When a N-on-O substitution (NO) in Li8HfO6 (R-3) (8.33% N) is calculated with DFT (PBEsol), the theoretical width of the largest electronic gap close to EF is 3.868 eV and the theoretical HOMO-LUMO energy gap ΔEHL is 0.354 eV. When a Se-on-F substitution (SeF) in H4AsF (P63mc) (1 in 6) is calculated with DFT (r2SCAN), the net spin magnetisation per cell is 1 μ_B and the largest local spin magnetic moment μ_spin is 0.535 μ_B.